## monoclinic Mo4ZrHfO16 [Pm], +0.8% biaxial strain in the (001) plane
PET-OMAD-S (machine-learned potential) results
E(ε) − E(0): 0.772 meV per atom
average in-plane stress (σxx + σyy)/2 (tensile > 0): 0.846 GPa